Calculated properties

At the LDA level, zinc-blende GaN (F-43m, no. 216) shows an E − EWZ of 7.62 meV atom⁻¹.
According to PET-OMat-S (machine-learned potential), rock-salt BN (remark: doubtful: it includes the strain energy of another functional's geometry) has an E − EWZ of 1762 meV atom⁻¹.
According to GGA-PBEsol, rock-salt AlN (remark: doubtful: it includes the strain energy of another functional's geometry) has an E − EWZ of 102.5 meV atom⁻¹.
According to PET-MAD-S 1.6 (machine-learned potential), rock-salt CdS (Fm-3m, no. 225) has an E − EWZ of 78.05 meV atom⁻¹.